{"formula": "amorphous InGaZnO4 (cooled at 270 K/ps)", "case": "In atom (bonded to 6 O; 2.57 Å from the defect) at an O vacancy holding one H (charge -1; as H on metal; the missing O was bonded to 2 In and 1 Ga; nearest metals Zn at 1.7 Å, In at 2.0 Å, In at 2.5 Å, Zn at 3.0 Å and Ga at 3.5 Å)", "xc": "r2SCAN meta-GGA", "remark": "not checked against measurements; a learned potential made the glass; it may ionize in a larger cell; metals trap two of the electrons, and in HSE06 such forms are almost never as stable as charge +1; without the cell's charged background, about 0.2 eV higher per unit of positive charge; with the core hole its sign may differ", "In 1s XPS binding energy shift (initial-state approximation) referenced to the mean of all In sites in the defect-free film [eV]": -0.07, "initial-state In 1s core-level shift (CLS) from the same atom's binding energy in the pristine structure [eV]": -0.20}
{"formula": "bare Ru(0001)", "case": "reaction HfCl4 → HfCl3* + Cl* at a full inhibitor layer of HCOOH (bound by HCOOH → CHO2* + ½ H2; 7.6 per nm²), 1.57 nm² cell, gas at 10 Pa", "xc": "transition-state theory on rev-vdW-DF2//r2SCAN+rVV10", "remark": "not checked against measurements; from a constrained structure, not a true saddle; the inhibitors move aside, over an unknown barrier; with estimated vibrations", "base-10 logarithm of the unimolecular rate constant from the adsorbed state in s⁻¹ at 250 °C": 1.2}
{"formula": "low-cristobalite SiO₂(101) (single-silanol coverage: 4.9 nm⁻²)", "case": "band of the bend of OH bonded to Si (mixed with the motion of the slab's own bonds; Si-O stretch of OH bonded to Si; 2 modes per cell) at the reacting site before the step O-H* + InMe3 → O-InMe2* + CH4, supercell cross-section 1.6 nm²", "xc": "r2SCAN+rVV10", "remark": "such values missed their lab check in r2SCAN+rVV10", "intensity-weighted harmonic frequency ΣI_iω_i/ΣI_i [1/cm]": 982, "harmonic frequency with H replaced by D [1/cm]": 770}
{"formula": "silicon (Si)", "sg": "Fd3̄m", "case": "ordered alloy with carbon at a site fraction x = 1/32 on the silicon sublattice, neutral Si₃₁C supercell, space group I4̄3m, uniaxial tension along [111], all other stress components relaxed", "xc": "RPBE", "σ_true (tension, ε = 1%) [GPa]": 1.78, "σ_true (tension, ε = 2.5%) [GPa]": 4.36, "σ_true (tension, ε = 5%) [GPa]": 8.35, "σ_true (tension, ε = 7.5%) [GPa]": 11.8, "σ_true (tension, ε = 8.8%) [GPa]": 13.4, "σ_true (tension, ε = 10%) [GPa]": 14.7}
{"formula": "monoclinic hafnium oxide", "case": "Ta–Si defect pair (Ta_{Hf}–Si_{Hf}), charge +1, C1 symmetry, atom: the defect's Si, with 4 O as neighbours", "xc": "r2SCAN meta-GGA", "Einstein wavenumber ν̃_E in the stiffest direction with the remaining atoms held fixed [1/cm]": 630, "ν̃_E (intermediate-stiffness axis, all other atoms fixed) [1/cm]": 601, "lowest vibrational wavenumber from the single-atom partial Hessian (all other atoms frozen) [1/cm]": 504}
{"formula": "MoF₆ on H-precovered Mo(110) (5.3 H/nm²)", "case": "cell cross-section 1.12 nm^2", "xc": "rev-vdW-DF2", "net atoms-in-molecules (AIM) charge of the adsorbate [e]": -1.34, "change in surface work function after adsorption [eV]": 0.84, "highest harmonic vibrational frequency of the adsorbate [1/cm]": 677}